DFT results

Ga₃InP₄ (Cm)
functional: PBE
effective mass of electrons: 0.08 mₑ

silicon dioxide (SiO₂) (C2/c)
functional: PBEsol
effective mass of electrons: 0.54 mₑ
lab value: SiO2 (amorphous): electron mass 0.5 m_e (film, tunnelling effective mass, thermally grown thin oxide, Fowler-Nordheim tunnelling)

zinc metastannate (ZnSnO₃) (C2/m)
functional: PBE
effective mass of electrons: 0.17 mₑ

Mg₅S₇Zn₂ (Immm)
functional: rSCAN
effective mass of electrons: 0.48 mₑ

KO₃PdY (Imm2)
functional: revPBE
effective mass of electrons: 0.49 mₑ

K₂P₄S₇ (C2/c)
functional: r2SCAN
effective mass of electrons: 0.93 mₑ

NbO₈TaY₂ (C2), -1.2% biaxial strain in the (010) plane
functional: PBEsol
remark: doubtful
effective mass of electrons: 2.01 mₑ

O₆TiZr₂ (P3̄m1)
functional: PBE
effective mass of electrons: 1.85 mₑ